DFT results

| compound | symmetry | system | theory | density of states within about 0.4 eV of the Fermi level [states/eV per atom] |
|---|---|---|---|---|
| WNb3S7Te | Pm | +2.4% biaxial strain in the (001) plane | vdW-DF-C09 | 0.610 |